Stillinger-Weber (force field) predicts that Hg₂Cd₄STe₅ (space group P3m1) (+2% (0001) biaxial strain) (remark: without LO-TO splitting) has a highest zone-center phonon frequency of 299 cm⁻¹.
r2SCAN predicts that YbTl₂Cl₄ (space group I4/mmm) (using the Cs₂YbCl₄ cell parameters) (remark: without LO-TO splitting) has a highest zone-center phonon frequency of 243 cm⁻¹.
PET-OMat-S (machine-learned potential) predicts that GaW₂Si₃ (space group P4mm) (remark: without LO-TO splitting) has a highest zone-center phonon frequency of 391 cm⁻¹.
PBEsol predicts that Cu₂RhTi (space group P4/mmm) (remark: without LO-TO splitting) has a highest zone-center phonon frequency of 260 cm⁻¹.